- monoclinic Ni4GeSi3 [P2_1, No. 4], under biaxial strain of -3% in the (001) plane: DFT (PBEsol) maximum distance from Si to its first-shell neighbors 2.748 angstrom, strain component in the direction normal to (001) 4.718 %
- TiVSi4 [Amm2], -3% uniaxial strain along [001]: DFT (PBE) maximum distance from Si to its first-shell neighbors 2.968 angstrom, mean lateral strain ε_lat 0.639 %
- orthorhombic Ti2NbHfSi4 [Pmmm, No. 47], under 10 GPa pressure: DFT (r2SCAN) maximum distance from Si to its first-shell neighbors 2.921 angstrom, ΔV/V -6.502 %
- orthorhombic PdTiSi2 [Pmc2_1, No. 26]: DFT (PBE) maximum distance from Si to its first-shell neighbors 2.912 angstrom
- monoclinic Pd2Pt2GeSi3 [Pm, No. 6], under biaxial strain of +0.5% in the (001) plane: DFT (PBE) maximum distance from Si to its first-shell neighbors 2.927 angstrom, strain component in the direction normal to (001) -0.539 %
- Ti2PtNiSi4 [Pm], +0.8% biaxial strain in the (001) plane: DFT (PBE) maximum distance from Si to its first-shell neighbors 2.905 angstrom, strain component in the direction normal to (001) -0.782 %
- orthorhombic Al2Ba3Si2 [Immm, No. 71], under biaxial strain of +3% in the (010) plane: DFT (PBEsol) maximum distance from Si to its first-shell neighbors 2.577 angstrom, strain component in the direction normal to (010) -1.751 %
- MnP-type platinum monosilicide, +1% [100] uniaxial strain: DFT (PBE) maximum distance from Si to its first-shell neighbors 2.895 angstrom, mean lateral strain ε_lat -0.307 %
- monoclinic Zn2GeSiN4 [Pc, No. 7], +1.2% [001] uniaxial strain: DFT (PBEsol) maximum distance from Si to its first-shell neighbors 1.776 angstrom, mean lateral strain ε_lat -0.293 %
- orthorhombic disilicon dinitride oxide [Cmc2_1, No. 36], under biaxial strain of +2.4% in the (010) plane: DFT (PBEsol) maximum distance from Si to its first-shell neighbors 1.748 angstrom, strain component in the direction normal to (010) -1.203 %
- SnSi3O8 [P2/m], +0.8% biaxial strain in the (001) plane: DFT (PBEsol) maximum distance from Si to its first-shell neighbors 1.842 angstrom, strain component in the direction normal to (001) -0.797 %
- orthorhombic SnSi4Ge5 [Imm2, No. 44], under biaxial strain of -2% in the (001) plane: DFT (r2SCAN) maximum distance from Si to its first-shell neighbors 2.406 angstrom, strain component in the direction normal to (001) 1.440 %
- orthorhombic Sn2GeSiO8 [Cmm2, No. 35], under biaxial strain of -3.6% in the (010) plane: DFT (PBEsol) maximum distance from Si to its first-shell neighbors 1.877 angstrom, strain component in the direction normal to (010) 1.445 %
- RuCo3NiSi10 [Cm], at 12 GPa: DFT (r2SCAN) maximum distance from Si to its first-shell neighbors 2.884 angstrom, ΔV/V -5.371 %
- orthorhombic NiNbSi4 [F222, No. 22]: DFT (PBE) maximum distance from Si to its first-shell neighbors 2.738 angstrom
- orthorhombic NiCo3Si8 [Cmmm, No. 65], under biaxial strain of +1% in the (010) plane: DFT (PBE) maximum distance from Si to its first-shell neighbors 2.360 angstrom, strain component in the direction normal to (010) -1.183 %
- orthorhombic TaNb2TiSi4 [Pmm2, No. 25], -1% [100] uniaxial strain: DFT (PBEsol) maximum distance from Si to its first-shell neighbors 2.943 angstrom, mean lateral strain ε_lat 0.520 %
- orthorhombic GeSi3O8 [Immm, No. 71], -3% [010] uniaxial strain: DFT (PBEsol) maximum distance from Si to its first-shell neighbors 1.853 angstrom, mean lateral strain ε_lat 0.387 %
- monoclinic Ti2HfSiO8 [Pm, No. 6], +1.5% [010] uniaxial strain: DFT (r2SCAN) maximum distance from Si to its first-shell neighbors 1.915 angstrom, mean lateral strain ε_lat -0.457 %
- Ti7NiSi8 [Cm], at 12 GPa: DFT (PBE) maximum distance from Si to its first-shell neighbors 2.728 angstrom, ΔV/V -7.174 %
- monoclinic MoWSi4 [P2, No. 3], under biaxial strain of +3% in the (001) plane: DFT (PBEsol) maximum distance from Si to its first-shell neighbors 2.772 angstrom, strain component in the direction normal to (001) -1.762 %
- orthorhombic TaTiSiGe [Pmmm, No. 47], under biaxial strain of -3% in the (001) plane: DFT (PBEsol) maximum distance from Si to its first-shell neighbors 2.992 angstrom, strain component in the direction normal to (001) 3.237 %
- NbTi3Si4 [Pmmm], +1.2% biaxial strain in the (001) plane: DFT (PBEsol) maximum distance from Si to its first-shell neighbors 2.899 angstrom, strain component in the direction normal to (001) -1.216 %
- monoclinic Ge2SiN4 [Cc, No. 9], under biaxial strain of -3% in the (010) plane: DFT (PBEsol) maximum distance from Si to its first-shell neighbors 1.755 angstrom, strain component in the direction normal to (010) 1.881 %
- orthorhombic Sn2GeSi [Pmm2, No. 25], -2.25% [100] uniaxial strain: DFT (PBE) maximum distance from Si to its first-shell neighbors 2.632 angstrom, mean lateral strain ε_lat 0.559 %
- C54 TiSi2 [Fddd], at 1.5 GPa: DFT (r2SCAN) maximum distance from Si to its first-shell neighbors 2.782 angstrom, ΔV/V -0.992 %
- orthorhombic Hg2SrSi2 [Imm2, No. 44], under biaxial strain of +1.2% in the (001) plane: DFT (PBE) maximum distance from Si to its first-shell neighbors 2.791 angstrom, strain component in the direction normal to (001) -0.739 %
- orthorhombic Nb2ZrHfSi4 [Pmmm, No. 47]: DFT (PBEsol) maximum distance from Si to its first-shell neighbors 3.044 angstrom
- PdPtGeSi [Pm], +1.5% biaxial strain in the (001) plane: DFT (PBEsol) maximum distance from Si to its first-shell neighbors 2.964 angstrom, strain component in the direction normal to (001) -1.577 %
- orthorhombic Tl6SiGeF14 [Cmmm, No. 65], under biaxial strain of +1.2% in the (100) plane: DFT (r2SCAN) maximum distance from Si to its first-shell neighbors 1.704 angstrom, strain component in the direction normal to (100) -1.052 %
- orthorhombic magnesium metasilicate perovskite, +1.5% [100] uniaxial strain: DFT (PBEsol) maximum distance from Si to its first-shell neighbors 1.806 angstrom, mean lateral strain ε_lat -0.332 %
- orthorhombic Ru5Si3 [Pbam, No. 55], -1.2% [001] uniaxial strain: DFT (LDA) maximum distance from Si to its first-shell neighbors 3.073 angstrom, mean lateral strain ε_lat 0.461 %